Computed values

DFT-r2SCAN run on missing O atom with S added, near the boundary of amorphous HfO2 on amorphous In2O3, 1.0 Å into the amorphous HfO2 from interface 1 (remark: one site in one model; shallow levels aren't counted) finished: stable charge across the gap of amorphous In2O3 = 2 e